Calculated properties

gas-phase abstraction TS connecting the reactants CoCl2 + SiCl3 to the products CoCl + SiCl4, via the spin-triplet route
functional: ωB97X-D3(BJ)
imaginary frequency magnitude: 49 cm^-1
Co–Si bond length (additional bond between the reactants): 2.33 angstrom
Co–Si Mayer BO (additional inter-reactant bond): 0.67
sum of Hirshfeld atomic charges Σq over the fragment from reactant 1: -0.11 e
net unpaired spin population on the atoms from the first reactant: 2.20

freestanding (111)-oriented nonpolar Pbcn Hf0.5Zr0.5O2 thin film with a thickness of 5 cation layers, planes indexed in a 4.9 × 5.7 × 5.2 Å lattice, alternating hafnium and zirconium planes, NH replacing oxygen at 2 site(s) per 48 Å² on each face
functional: one-shot HSE06 on r²SCAN+rVV10 orbitals and geometries
remark: this method missed its lab check; it may have no barrier to the lower form; sensitive to the arrangement of H; only metastable; the k-mesh can miss a band edge
ionization energy (IE) from the bulk VBM to the higher of the two faces' vacuum levels: 7.88 eV
ionisation energy from the bulk band edge (face with the lower vacuum level): 7.75 eV

a Ge dangling bond (backed by three Ge) near the interface of GeO2 on Ge(001), 0.9 Å into the Ge from interface 1, total charge 0, reaction: Ge-H + NH3 → Ge-NH2 + H2
functional: RPBE + transition-state theory with a kT/h prefactor
remark: one path at one site in one model; a route with other bond changes is lower; an end point may not be fully relaxed; not checked against measurements
log10 of the ZPE-corrected forward rate constant in s⁻¹ at 125 °C: -7.1
log10 of the ZPE-corrected forward rate constant in s⁻¹ at 400 °C: 1.3
log10 k_−1 (k_−1 in s⁻¹, reverse step, ZPE-corrected) at 125 °C: -7.7
log10 k_−1 (k_−1 in s⁻¹, reverse step, ZPE-corrected) at 400 °C: 1.0

β-Ga2O3 (C2/m) with 8.33% Mn occupancy of the Ga sublattice (N_Mn = 3.2×10²¹ cm⁻³), neutral dopant in a periodic supercell, site coordinated by 6 O, undoped r2SCAN lattice parameters, Cs site symmetry, without SOC
functional: HSE06 on r²SCAN geometries
remark: not checked against measurements; another form is close in energy, and other methods may prefer it; one dopant per cell can't show mixed charge states
host-band free-carrier count per dopant: 0.00

5-atom Nb cluster on θ-TaN(0001) terminated by one monolayer of NH in the next N positions, most stable three-dimensional or standing geometry
functional: GGA-PBEsol
remark: the heaped form may be barely stable, or a saddle; an idealized termination
shortest Nb-Nb distance in the cluster: 2.12 angstrom
shortest distance to a surface N atom: 2.03 angstrom
qB(cluster): 2.51 e
ms of the cluster (Hirshfeld, net): 0.0 μB
adhesion energy of the cluster to the support, without cluster relaxation energy (positive = attractive): 10.42 eV

clean Ir(111) single-crystal surface, ordered monolayer of the thiol C11H24S (R-SH → RS* + ½ H2, R = undecyl), areal density 3.93 nm⁻², 1-molecule supercell
functional: rev-vdW-DF2
number of tail bonds in the gauche conformation: 0 per cell
mean count of surface attachment bonds: 2 per molecule
average S(molecule)–Ir(surface) bond distance: 2.34 angstrom

AuAl2 in Fm-3m, free-standing 2.9 nm thick (100) film, 19 atomic layers, both faces Al-terminated, 300 K, current along [001]
functional: PBEsol + non-self-consistent spin-orbit coupling on rescaled r²SCAN geometries
remark: not checked against measurements
ballistic conductance divided by width (Gb/W): 21.8 G₀/nm
Sharvin conductance per unit area: 0.584 ×10¹⁵ S/m²
ballistic conductance per unit area relative to bulk: 0.883
CRTA conductivity divided by the bulk value at identical τ: 0.683

AlSb (aluminum antimonide) in F-43m, Na interstitial at the (111) intrinsic stacking fault, net charge +1, measured from its minimum-energy bulk position on whichever side of the polar fault is lower in energy
functional: HSE06 on r²SCAN geometries (VASP)
remark: not checked against measurements; uncertain by about 0.005 eV from the potential step across the fault
defect site energy at a distance of 1.7 Å from the central plane of the fault in the cation-face direction (coordination: 3 Al, 3 Sb): -0.295 eV

monoclinic HfO2 in P21/c, Si on Hf's site next to W on Hf's site, charge -2, spin 1, about C1 symmetry, nucleus: O with 3 Hf at 2.04 to 2.15 Å, 2.76 Å from the atom with the most spin
functional: r²SCAN on HSE06 geometries
remark: may be spin-contaminated
¹⁷O quadrupole coupling constant: 1.81 MHz
net unpaired spin inside the atomic Voronoi polyhedron: 0.054 electrons

MoP (molybdenum phosphide) in P-6m2, free-standing (11-20) nanofilm (thickness 1.13 nm), 7-atomic-layer slab, ordered O adsorption on the top side at a coverage of 5.6 × 10¹⁴ atoms/cm²
functional: RPBE on rescaled r²SCAN geometries
remark: this method missed its lab check on elements' work functions
WF (avg. of top and bottom faces): 5.25 eV

amorphous Si2N2O with 1.7 NH2, 3.4 OH and 3.4 NH per nm², etch step (*N)(*O)2Si(NH2) + H2O(g) → (*N)(*O)Si(NH2)(OH) + *OH (H2O breaking the Si-O back bond), at the Si that starts bonded to O at 1.63, O at 1.64, N at 1.71 and N at 1.72 Å, whose 1.63 Å bond breaks, 1.18 nm² cell
functional: HSE06-D3(BJ)//r²SCAN+rVV10
remark: not checked against measurements; one patch of a glass that a learned potential made; one site of one small amorphous model; the surface is metastable, as it has a lower form
pre-reaction adsorption energy (negative = favorable): -0.87 eV
energy change on forming the product from the separated reactants at the most favourable site identified: -0.25 eV

single Zr dopant replacing a host atom 2.5 Å under the Mo(111) surface
functional: RPBE on rescaled rev-vdW-DF2 geometries
remark: the same calculation in rev-vdW-DF2 missed its lab check on pure metals
formation energy of substitutional Zr on the Mo site (referenced to the elemental solids): 0.26 eV
ΔE_seg (this site minus the equivalent site at 5.2 Å depth): 0.13 eV

amorphous Ir36Ta54N10, melt-quenched
functional: r²SCAN on PBEsol geometries
remark: not fully relaxed; a learned potential made the glass
approximate Ir contribution to the projected density of states at the Fermi level: 34 %
approximate Ta contribution to the projected density of states at the Fermi level: 64 %
approximate N contribution to the projected density of states at the Fermi level: 1 %

amorphous gallium-zinc oxide (1:2 Ga:Zn), Zn atom (bonded to 3 O; to 4 O without the defect; 1.71 Å from the defect) at an O vacancy (charge 0; the missing O was bonded to 1 Ga and 3 Zn; nearest metals Zn at 1.6 Å, Zn at 1.7 Å, Ga at 1.8 Å, Zn at 2.3 Å and Zn at 3.5 Å)
functional: HSE06 on r²SCAN geometries
remark: such values missed their lab check; a learned potential made the glass
⁶⁷Zn quadrupole coupling C_Q (eQV_zz/h): -20.0 MHz

Si2CN4 in Aea2, Sc on C's site, with the pure elements as reservoirs
functional: rev-vdW-DF2 with HSE06 band edges
remark: not converged with the cell's size; not checked against measurements
formation energy with the Fermi level at midgap: 0.25 eV
favoured charge state with the Fermi energy at the middle of the band gap: -1 e

gaseous PGMEA, name: 1-methoxy-2-propyl acetate
functional: G0W0@ωB97X-D3(BJ)//ωB97X-D3(BJ)
ionisation energy of occupied level 7, counted from the highest, degenerate levels grouped: 13.4 eV
ionisation energy of occupied level 8, counted from the highest, degenerate levels grouped: 13.7 eV
ionisation energy of occupied level 9, counted from the highest, degenerate levels grouped: 14.1 eV
ionisation energy of occupied level 10, counted from the highest, degenerate levels grouped: 14.6 eV
ionisation energy of occupied level 11, counted from the highest, degenerate levels grouped: 15.0 eV
ionisation energy of occupied level 12, counted from the highest, degenerate levels grouped: 15.7 eV

uncovered (0001) face of ruthenium, band of the bend of CH bonded to two C and Co (mixed with the C-C stretch of CH bonded to two C and Co; the 3rd highest in wavenumber of 6 such; 2 modes per cell) at the reacting site after the step CoCp(CO)2 → Co(C5H5)(CO)* + CO*, 1.0 nm² surface cell
functional: r²SCAN+rVV10
remark: not checked against measurements; the product may have lower forms
out-of-plane IR intensity per cell: 0.6 km/mol

4H-silicon carbide, Pd_Si center, 4H polytype, charge -2, spin 1, on the hexagonal site of Si, about C3v symmetry, nucleus: C with 4 Si at 1.87 to 1.90 Å, 4.77 Å from the atom with the most spin, mean of 6 alike
functional: HSE
remark: the ground state is unsure
carbon-13 contact hyperfine coupling: 8.46 MHz
¹³C anisotropic hyperfine parameter b (A∥ = a + 2b): 1.44 MHz
net unpaired spin inside the atomic Voronoi polyhedron: 0.026 electrons
site-projected net spin of s character (PAW sphere): 0.003 electrons
site-projected net spin of p character (PAW sphere): 0.015 electrons

a free-standing (111) film of 6 cation layers cut from polar orthorhombic (Pca21) ZrO2, polar axis c, 1×2 cell, with 2 × (OH⁻ added on the positive face and H⁺ added on the negative face), doped with 2 Y for Zr and 1 O vacancy per 92 Å² cell, dopants in the middle layers
functional: r²SCAN+rVV10
remark: not checked against measurements
mean effective co-ordination number of yttrium: 7.15
average Y bond length: 2.326 angstrom
mean Bader charge qB of yttrium: 2.25 e
Y–Y NN distance: 3.67 angstrom
minimum Y–oxygen vacancy separation: 3.48 angstrom
average change in bond vectors far from the dopants: 0.04 angstrom

amorphous In-Ga-Zn oxide (In:Ga:Zn = 2:1:1), O atom (bonded to 3 In and 1 Zn at 1.98 to 2.28 Å), defect-free, quenched sample 8
functional: LAK on r²SCAN geometries
remark: such values missed their lab check; a learned potential made the glass
¹⁷O quadrupole coupling C_Q (eQV_zz/h): 1.56 MHz

(10-10)-oriented β-Si3N4 with 4.5 NH2 and 4.5 NH surface species per nm², band of the Si-N stretch of NH2 bonded to Si (mixed with the antisymmetric Si-N stretch of NH bonded to two Si; 4 modes per cell) at the reacting site before the step N-H* + Hf(NMe2)4 → N-Hf(NMe2)3* + HNMe2, 1.3 nm² surface cell
functional: GGA-PBEsol
remark: such values missed their lab check in r2SCAN+rVV10
intensity-weighted average harmonic wavenumber: 833 cm^-1

ZrCl4·CH3C(O)OH adduct preceding gas-phase protolysis to Zr(CH3C(O)O)Cl3 and HCl, 2S+1 = 1
functional: ωB97X-D3(BJ)
Zr–Cl distance (bond broken in the reaction): 2.41 angstrom
Mayer bond order of the reaction's scissile Zr–Cl bond: 0.86
H–O distance (bond broken in the reaction): 0.99 angstrom
Mayer bond order of the reaction's scissile H–O bond: 0.88
Zr–O distance (bond formed in the reaction): 2.25 angstrom
Mayer bond order of the new Zr–O bond made by the reaction: 0.32

SiFI2* → SiI2* + F* on Co/Si-terminated CoSi2(110)
functional: RPBE//rev-vdW-DF2
forward barrier Ea,fwd, referenced to the adsorbed reactant: 0.73 eV

hydroxyl-covered anatase TiO2(001) with a terminal OH density of 4.7 × 10¹⁴ cm⁻², O atom (in CH3O3S; bonded to S, and to Ti of the surface; one of 2 alike) of reacted MeSO3H (split into CH3O3S (on Ti) and H (on O)), surface coverage 0.78 nm⁻²
functional: r²SCAN ΔSCF on r²SCAN+rVV10 geometries
remark: its lab check passed, but had no case like this; the real surface's full reconstruction is left out; other products may be lower
EB(O 1s) (adsorbate-free surface E_vac = 0, calibrated to one experimental line): 537.70 eV
oxygen 1s core-electron binding energy shift (ΔCEBE) from the same level in the substrate: 2.05 eV
initial-state component of the O 1s binding energy shift with respect to the substrate line: 0.45 eV
relaxation contribution to the O 1s chemical shift with respect to the substrate peak: 1.60 eV

Co(CH2CHCH2)(CO)3 adsorbed on Co/Si-terminated CoSi(100) precovered with 5.1 I per nm², 1.56 nm² cell
functional: RPBE//rev-vdW-DF2
remark: the same calculation in rev-vdW-DF2 missed its lab check on clean surfaces
binding energy to the surface (negative if bound): 0.18 eV

W(110)-(2×1)-O with O in threefold hollows at half-monolayer coverage, band of the C-H stretch of CH3 bonded to N (mixed with the symmetric C-H stretch of CH3 bonded to Si; the higher in wavenumber of 2 such; one mode per cell) at the reacting site after the step SiMe3(NMe2) → SiMe3* + NMe2*, 1.1 nm² surface cell
functional: GGA-PBEsol
remark: not checked against measurements; the product may have lower forms
out-of-plane IR intensity per cell: 9.5 km/mol

beta-Ga2O3 in C2/m, N on O's site next to Sn on Ga's site, charge +1, spin 1/2, on the Ga site with 6 O at a mean 2.00 Å and the O site with 3 Ga at a mean 1.87 Å, about Cs symmetry, nucleus: O with 3 Ga at 1.85 to 1.98 Å, 2.66 Å from the atom with the most spin
functional: DD-PBE0 on HSE06 geometries
isotropic hyperfine parameter a for ¹⁷O: -23.5 MHz
¹⁷O anisotropic hfi parameter (A∥ − a)/2: -10.2 MHz
¹⁷O quadrupole coupling constant: 5.25 MHz
net unpaired spin inside the atomic Voronoi polyhedron: 0.058 electrons

Si (silicon), (Au_Si + Ga_Si) complex, charge +1, spin 1/2, about Cs symmetry, nucleus: Si with 4 Si at 2.33 to 2.36 Å, 6.14 Å from the atom with the most spin, mean of 2 alike
functional: PBEsol on HSE06 geometries
net unpaired spin inside the atomic Voronoi polyhedron: 0.026 electrons

HfB2 in P6/mmm, Si migration by the vacancy mechanism, on Hf's site, paired with a vacancy of Hf
functional: RPBE on r²SCAN geometries
remark: not checked against measurements; activation energies built on it missed their lab check
Em in the (001) plane: 4.49 eV
upper bound on the barrier to 3D long-range migration, Em: 7.99 eV
energy of the highest solute–vacancy exchange transition state above the lowest-energy solute–vacancy pair: 4.49 eV

SiO2-capped Si0.75Ge0.25(001) pseudomorphically strained to silicon, O atom (bonded to 2 Si at 1.62 to 1.65 Å with an angle of 135°; 3.3 Å from the defect's centre; 1.1 Å into the amorphous SiO2 from the interface) at a Si vacancy (charge 0; 2.0 Å into the Si0.75Ge0.25 from the interface) in a stack
functional: HSE06 ΔSCF
remark: atoms' shifts narrowly missed their lab check; one small model of the interface; the alloy is an ordered stand-in; atoms move off their sites
O 1s binding energy shift with respect to the same atom without the defect: 0.41 eV

Pca2₁ ZrO2, coherent (nucleation-free) switching through Pbcm, oxygen shifting across the cation planes, (101) film, +1% biaxial strain
functional: LDA
remark: not checked against measurements
polarization switching barrier: 151.5 meV per formula unit
half the switched polarization along c: 67.5 μC/cm²

gaseous SbCl3(OMe2), name: trichloro(dimethyl ether)antimony
functional: G0W0@ωB97X-D3(BJ)//ωB97X-D3(BJ)
remark: not checked against measurements
ionisation energy of occupied level 14, counted from the highest, degenerate levels grouped: 18.1 eV
ionisation energy of occupied level 15, counted from the highest, degenerate levels grouped: 22.0 eV
ionisation energy of occupied level 16, counted from the highest, degenerate levels grouped: 24.2 eV
ionisation energy of occupied level 17, counted from the highest, degenerate levels grouped: 24.5 eV
ionisation energy of occupied level 18, counted from the highest, degenerate levels grouped: 25.6 eV
ionisation energy of occupied level 19, counted from the highest, degenerate levels grouped: 32.7 eV